Calculated properties

In the lab, unstrained ZnS (zincblende, F-43m) shows a band gap of 3.54 eV (300 K, direct). When sphalerite (ZnS) (applied [110]–[001] shear of +4.5%) is calculated with HSE06@PBE, the calculated band gap is 3.24 eV.
When monoclinic W2InCuO8 in C2/c ((001) plane strained biaxially by +1%) is calculated with GGA-PBEsol (remark: doubtful), the shortest distance from Cu to its first shell of neighbours is 2.030 Å.
As measured, unstrained PbSe (NaCl type, Fm-3m) has a zone-centre TO phonon of 44 cm⁻¹ (77 K). When rock-salt PbSe in Fm-3m (+3% uniaxial strain along [110]) is calculated with rev-vdW-DF2 (remark: without LO-TO splitting), the highest zone-center phonon frequency is 49 cm⁻¹.
When Ga3AlAs4 in I-42m (+3% uniaxial strain along [100]) is calculated with GFN1-xTB (tight binding), the lowest optical phonon at the zone centre (negative if imaginary) is 60.17 cm⁻¹.
We ran r2SCAN+D3(BJ) on monoclinic Pt2TeSe3 in P2/m ((001) plane strained biaxially by +1%) and found that its longest distance from Pt to its first shell of neighbours is 2.656 Å and its strain normal to the (001) plane is -2.099 %.
When orthorhombic Sn4Ge3Si3 in Imm2 (uniaxially strained by +1.5% along [001]) is calculated with GGA-PBE, the density of states within about 0.2 eV of the Fermi level is 0.087 states/eV per atom, the energy relative to the unstrained cell is 1.220 meV/atom and the uniaxial stress, positive in tension is 0.981 GPa.
When a sheet of LiSbSe2 (biaxial strain ε_∥ = +2%) is calculated with GGA-PBEsol, the lowest optical phonon at the zone centre (negative if imaginary) is -74.00 cm⁻¹.
We ran AM05 on trigonal HfSiC2 in P3m1 (remark: doubtful: it includes the strain energy of another functional's geometry) and found that its formation energy is -0.08 eV per atom.
We ran PBE0@PBE on a sheet of Ge4Te3S (biaxial strain ε_∥ = +1.6%) and found that its ionization potential is 5.05 eV.
We ran revPBE on gamma-Ge3N4 in Fd-3m and found that its volume is 10.4 Å³ per atom.
When rhombohedral Sb2Ga3N3As2 in R3m is calculated with LDA, the formation energy is -0.25 eV per atom.
We ran LDA on face-centered cubic Ta and found that its density of states within about 0.2 eV of the Fermi level is 1.264 states/eV per atom and its mean Fermi velocity is 5.494 10⁵ m/s.